compound  space group  case  functional  remark  result
MgSb4Se7  C2/m  electrons  HSE06 + SOC  -  thermopower at room temperature for a doping level of 1e+18 cm⁻³ -282 μV K⁻¹; thermopower at room temperature for a doping level of 1e+19 cm⁻³ -127 μV K⁻¹; thermopower at room temperature for a doping level of 1e+20 cm⁻³ -37 μV K⁻¹
Cd4OF6  P42/nmc  holes  r2SCAN + SOC  The holes are so heavy that they may hop rather than move in bands, which the calculation assumes  thermopower at room temperature for a doping level of 1e+18 cm⁻³ 787 μV K⁻¹; thermopower at room temperature for a doping level of 1e+19 cm⁻³ 589 μV K⁻¹; thermopower at room temperature for a doping level of 1e+20 cm⁻³ 390 μV K⁻¹; thermopower at room temperature for a doping level of 1e+21 cm⁻³ 194 μV K⁻¹
arsenopyrite-type RuSbTe  -  free holes  HSE06 + SOC  -  thermopower at room temperature for a doping level of 1e+18 cm⁻³ 493 μV K⁻¹; thermopower at room temperature for a doping level of 1e+19 cm⁻³ 299 μV K⁻¹; thermopower at room temperature for a doping level of 1e+20 cm⁻³ 135 μV K⁻¹; thermopower at room temperature for a doping level of 1e+21 cm⁻³ 64 μV K⁻¹
HgCd2Se3  Cc  holes  r2SCAN + SOC  The undoped crystal's own electrons and holes change the coefficient by 10 μV/K or more up to 10¹⁸ per cm³ at 600 K and up to 10¹⁹ at 900 K, and the second set's often at heavier doping and lower temperature too. Those values, of which some even have their sign reversed, hang on the gap, and on giving electrons and holes the same relaxation time. r2SCAN usually makes a gap too narrow. HSE06 gives these bands a gap of 0.81 eV  thermopower at room temperature for a doping level of 1e+18 cm⁻³ 500 μV K⁻¹; thermopower at room temperature for a doping level of 1e+19 cm⁻³ 304 μV K⁻¹; thermopower at room temperature for a doping level of 1e+20 cm⁻³ 132 μV K⁻¹; thermopower at room temperature for a doping level of 1e+21 cm⁻³ 51 μV K⁻¹
GeSeS  Pmm2  free holes  r2SCAN + SOC  The undoped crystal's own electrons and holes change the coefficient by 10 μV/K or more up to 10¹⁸ per cm³ at 300 K, up to 10¹⁹ at 600 K and up to 10²⁰ at 900 K, and the second set's often at heavier doping and lower temperature too. Those values, of which some even have their sign reversed, hang on the gap, and on giving electrons and holes the same relaxation time. r2SCAN usually makes a gap too narrow. HSE06 gives these bands a gap of 0.92 eV  thermopower at room temperature for a doping level of 1e+18 cm⁻³ 580 μV K⁻¹; thermopower at room temperature for a doping level of 1e+19 cm⁻³ 392 μV K⁻¹; thermopower at room temperature for a doping level of 1e+20 cm⁻³ 196 μV K⁻¹; thermopower at room temperature for a doping level of 1e+21 cm⁻³ 40 μV K⁻¹
SrLa4ON4  I4/m  electron carriers  HSE06 + SOC  -  thermopower at room temperature for a doping level of 1e+18 cm⁻³ -487 μV K⁻¹; thermopower at room temperature for a doping level of 1e+19 cm⁻³ -292 μV K⁻¹; thermopower at room temperature for a doping level of 1e+20 cm⁻³ -128 μV K⁻¹; thermopower at room temperature for a doping level of 1e+21 cm⁻³ -33 μV K⁻¹
β-BaCu2S2  -  free holes  r2SCAN + SOC  The undoped crystal's own electrons and holes change the coefficient by 10 μV/K or more up to 10¹⁸ per cm³ at 600 K and up to 10¹⁹ at 900 K, and the second set's often at heavier doping and lower temperature too. Those values, of which some even have their sign reversed, hang on the gap, and on giving electrons and holes the same relaxation time. r2SCAN usually makes a gap too narrow. HSE06 gives these bands a gap of 1.45 eV  thermopower at room temperature for a doping level of 1e+18 cm⁻³ 684 μV K⁻¹; thermopower at room temperature for a doping level of 1e+19 cm⁻³ 487 μV K⁻¹; thermopower at room temperature for a doping level of 1e+20 cm⁻³ 295 μV K⁻¹; thermopower at room temperature for a doping level of 1e+21 cm⁻³ 131 μV K⁻¹
Zn5Se4S  P3m1  electron carriers  r2SCAN + SOC  -  thermopower at room temperature for a doping level of 1e+18 cm⁻³ -253 μV K⁻¹; thermopower at room temperature for a doping level of 1e+19 cm⁻³ -88 μV K⁻¹; thermopower at room temperature for a doping level of 1e+20 cm⁻³ -28 μV K⁻¹
MgCdTe2 (magnesium cadmium telluride)  I-42d  electron carriers  r2SCAN + SOC  -  thermopower at room temperature for a doping level of 1e+18 cm⁻³ -262 μV K⁻¹; thermopower at room temperature for a doping level of 1e+19 cm⁻³ -100 μV K⁻¹; thermopower at room temperature for a doping level of 1e+20 cm⁻³ -26 μV K⁻¹
zinc-blende HgSe  -  free holes  HSE06 + SOC  -  thermopower at room temperature for a doping level of 1e+18 cm⁻³ -41 μV K⁻¹; thermopower at room temperature for a doping level of 1e+19 cm⁻³ 140 μV K⁻¹; thermopower at room temperature for a doping level of 1e+20 cm⁻³ 108 μV K⁻¹; thermopower at room temperature for a doping level of 1e+21 cm⁻³ 41 μV K⁻¹
AuCdSb (gold cadmium antimonide)  F-43m  electron carriers  r2SCAN + SOC  The undoped crystal's own electrons and holes change the coefficient by 10 μV/K or more up to 10²¹ per cm³ at 300 K, up to 10²¹ at 600 K and up to 10²¹ at 900 K, and the second set's often at heavier doping and lower temperature too. Those values, of which some even have their sign reversed, hang on the overlap, and on giving electrons and holes the same relaxation time. r2SCAN can close a real gap. HSE06 gives these bands no gap  thermopower at room temperature for a doping level of 1e+18 cm⁻³ 2 μV K⁻¹; thermopower at room temperature for a doping level of 1e+19 cm⁻³ 2 μV K⁻¹; thermopower at room temperature for a doping level of 1e+20 cm⁻³ 1 μV K⁻¹; thermopower at room temperature for a doping level of 1e+21 cm⁻³ -2 μV K⁻¹
Sr2PtO3 (strontium platinum oxide)  Immm  electron carriers  HSE06 + SOC  -  thermopower at room temperature for a doping level of 1e+18 cm⁻³ -622 μV K⁻¹; thermopower at room temperature for a doping level of 1e+19 cm⁻³ -423 μV K⁻¹; thermopower at room temperature for a doping level of 1e+20 cm⁻³ -225 μV K⁻¹; thermopower at room temperature for a doping level of 1e+21 cm⁻³ -49 μV K⁻¹